Computed values

Ba2Cu5Si2 [C2/m], (10-1) surface / DFT-r2SCAN / surface energy σ 0.7 J m-2